Calculated properties

With an optimally tuned hybrid with spin-orbit coupling, we obtain for CsMg4P3 in P4/mmm a computed band gap of 2.42 eV.
With HSE06, we obtain for Mn2FeO6 in P2 a band gap by HSE06 of 1.56 eV.
With HSE06, we obtain for La2MnAlO6 in I4/mmm a computed least direct gap of 3.01 eV.
With r²SCAN, we obtain for Ba2LaInO5 in P-42m a volume of 19.1 Å³ per atom.